crystal	method	remark	migration energy of the Ag–vacancy pair on Rh sites along [001] [eV]	migration energy of the Ag–vacancy pair on Rh sites along [1-20] [eV]	Ag interstitial(cy) migration barrier along [001] [eV]	Ag interstitial(cy) migration barrier along [1-20] [eV]
Ag diffusion along the Σ5 (210)[001] symmetric tilt grain boundary in fcc Rh	r²SCAN	this method missed its lab check	1.67	1.86	1.54	2.09